Simulation summary

| Formula | Symmetry | Case | Theory | Remark | Result |
|---|---|---|---|---|---|
| IGZO (ZnInGaO₄) | R3m | Fe_In center, ordered approximant, 1e20 defects/cc, each with charge +1 and 4 unpaired e⁻, excl. free-carrier scattering, directional avg. | HSE06 (partly with r²SCAN force constants) + T-matrix and Boltzmann transport | the same calculation in r2SCAN missed its lab check on dopants that give free carriers; the defect's scattering is probably a little low; leaves out scattering by the defect's spin or reorientation; the change in the bonds probably reaches beyond the atoms calculated; the real, disordered material conducts heat much less well | phonon thermal conductivity at 300 K with mean free paths limited to 20 nm by boundary scattering 5.17 W/mK; phonon thermal conductivity at 300 K with mean free paths limited to 100 nm by boundary scattering 8.87 W/mK; phonon thermal conductivity at 300 K with mean free paths limited to 1000 nm by boundary scattering 14.7 W/mK |
| wurtzite gallium mononitride | P6₃mc | Clᵢ center, q = +1, defect density 1×10²⁰ cm⁻³, without phonon-carrier scattering | PBEsol (partly with r²SCAN force constants) + T-matrix and Boltzmann transport | the same calculation in r2SCAN missed its lab check on dopants that give free carriers; the defect's scattering is probably a little low | lattice thermal conductivity perpendicular to the c axis at 300 K 73.5 W/mK; c-axis lattice thermal conductivity κL at 300 K 67.6 W/mK |
| beta-gallium sesquioxide | C2/m | Siᵢ center, charge state +4, free-carrier scattering neglected, directionally averaged | PBEsol (partly with r²SCAN force constants) + T-matrix and Boltzmann transport | the same calculation in r2SCAN missed its lab check on dopants that give free carriers; the defect's scattering is probably a little low; rough, as a distortion around the defect is nearly unstable | lattice contribution to the thermal conductivity at 300 K with 1 × 10¹⁷ defects per cm³ 16.9 W/mK; phononic thermal conductivity at 300 K with 1 × 10¹⁸ defects per cubic centimeter 16.6 W/mK; kL (300 K, defect conc. 1e19 cm⁻³) 14.6 W/mK; κL at 300 K with 1 × 10²⁰ defects/cm³ 8.59 W/mK; phonon thermal conductivity at 300 K and a defect density of 1 × 10²¹ cm⁻³ 3.37 W/mK |
| zinc-blende ZnSe | - | As_Se center, charge state -1, free-carrier scattering neglected | HSE06 (partly with r²SCAN force constants) + T-matrix and Boltzmann transport | the same calculation in r2SCAN missed its lab check on dopants that give free carriers; the defect's scattering is probably a little low; the change in the bonds probably reaches beyond the atoms calculated | lattice contribution to the thermal conductivity at 300 K with 1 × 10¹⁷ defects per cm³ 17.5 W/mK; phononic thermal conductivity at 300 K with 1 × 10¹⁸ defects per cubic centimeter 17.5 W/mK; kL (300 K, defect conc. 1e19 cm⁻³) 17.4 W/mK; κL at 300 K with 1 × 10²⁰ defects/cm³ 16.5 W/mK; phonon thermal conductivity at 300 K and a defect density of 1 × 10²¹ cm⁻³ 12.5 W/mK |
| 4H-carborundum | P6₃mc | Ga_C center, polytype 4H, hexagonal C lattice position, uncharged, 1 unpaired e⁻, defects at 1E20/cm³, mean over directions | HSE06 (partly with r²SCAN force constants) + T-matrix and Boltzmann transport | the same calculation in r2SCAN missed its lab check; leaves out scattering by the defect's spin or reorientation; rough, as its electronic state depends on the k-points | κL (300 K, defect mass perturbation only) 218 W/mK; lattice thermal conductivity κL at 300 K including only the force-constant perturbation of the defect 139 W/mK |
| wurtzite indium mononitride | - | vanadium dopant on an In site, direction-averaged, q = +2, n_def = 1e20 cm⁻³, carrier-phonon scattering not included | PBEsol (partly with r²SCAN force constants) + T-matrix and Boltzmann transport | the same calculation in r2SCAN missed its lab check on dopants that give free carriers; the change in the bonds probably reaches beyond the atoms calculated; from a small supercell, whose images affect the defect strongly; the host's gap nearly or wholly closes in this functional | κL (300 K, defect mass perturbation only) 75.7 W/mK |
| beta-trisilicon tetranitride | - | Bi_Si center, orientationally averaged, 1×10²⁰ cm⁻³ defects in the -1 charge state, Bi displaced on relaxation into an interstitial–vacancy-like pair, without phonon–carrier scattering | HSE06 (partly with r²SCAN force constants) + T-matrix and Boltzmann transport | the same calculation in r2SCAN missed its lab check on dopants that give free carriers; the defect's scattering is probably a little low; this method makes the pure crystal's conductivity far too high | phonon thermal conductivity at 300 K with mean free paths limited to 20 nm by boundary scattering 15.7 W/mK; phonon thermal conductivity at 300 K with mean free paths limited to 100 nm by boundary scattering 26.3 W/mK; phonon thermal conductivity at 300 K with mean free paths limited to 1000 nm by boundary scattering 35.8 W/mK |
| rutile tin(IV) oxide | - | As_O center, As shifted off its lattice site (interstitial-like, adjacent vacancy), net defect charge +5, no phonon scattering by carriers, direction-averaged | r²SCAN + T-matrix and Boltzmann transport | this method missed its lab check on dopants that give free carriers; the defect's scattering is probably a little low; its structure depends on the supercell's size | lattice contribution to the thermal conductivity at 300 K with 1 × 10¹⁷ defects per cm³ 47.0 W/mK; phononic thermal conductivity at 300 K with 1 × 10¹⁸ defects per cubic centimeter 46.0 W/mK; kL (300 K, defect conc. 1e19 cm⁻³) 38.8 W/mK; κL at 300 K with 1 × 10²⁰ defects/cm³ 19.8 W/mK; phonon thermal conductivity at 300 K and a defect density of 1 × 10²¹ cm⁻³ 6.89 W/mK |